First-principles data

orthorhombic scandium niobium ruthenium silicide ScNbRu<sub>2</sub>Si<sub>2</sub> in Pmn2<sub>1</sub> / PBE / density of states within about 0.4 eV of the Fermi level 0.601 states/eV per atom
rhombohedral Br1 Cl1 N2 Zr2 in R3m / PBE+D3(BJ) / lattice constant a 3.619 Å / lattice constant c 28.36 Å / density 5.047 g/cm³ / mean distance to the nearest neighbour 2.362 Å / mean spacing of the layers 9.453 Å